CoMo2S4 (space group C2/m) (+2% biaxial strain in the (010) plane) was studied in DFT-PBE, where its density of states within about 0.2 eV of the Fermi level equals 0.477 states/eV per atom, its energy relative to the unstrained cell equals 8.427 meV/atom and its mean in-plane stress, positive in tension equals 4.331 GPa.
Within DFT-PBE, GaIn2NSb2 (space group Imm2) is found to have a density of states within about 0.2 eV of the Fermi level of 0.415 states/eV per atom.
Within DFT-PBE, AuInO (space group Cmme) (at 3 GPa) is found to have a density of states within about 0.2 eV of the Fermi level of 0.084 states/eV per atom.
Co2PCl (space group R3m) (at 2 GPa) was studied in DFT (LDA), where its density of states within about 0.2 eV of the Fermi level equals 0.572 states/eV per atom, its mean Fermi velocity equals 2.699 10⁵ m/s, its spin polarisation near the Fermi level equals -41.61 % and its largest spin moment on one atom equals 1.171 μB.
InAg2 (space group P6_3/mmc) (at 6 GPa) was studied in DFT-PBE, where its density of states within about 0.2 eV of the Fermi level equals 0.224 states/eV per atom.
CoRu (space group Pm-3m) was studied in vdW-DF, where its density of states within about 0.2 eV of the Fermi level equals 1.719 states/eV per atom, its mean Fermi velocity equals 3.164 10⁵ m/s, its spin polarisation near the Fermi level equals -51.07 % and its largest spin moment on one atom equals 1.276 μB.
Ru3Ir (space group Imm2) was studied in DFT-PBE, where its density of states within about 0.2 eV of the Fermi level equals 0.838 states/eV per atom and its mean Fermi velocity equals 5.778 10⁵ m/s.
SbVSe4 (space group P-6m2) was studied in DFT (LDA), where its density of states within about 0.2 eV of the Fermi level equals 0.584 states/eV per atom, its spin polarisation near the Fermi level equals -22.12 % and its largest spin moment on one atom equals 0.672 μB.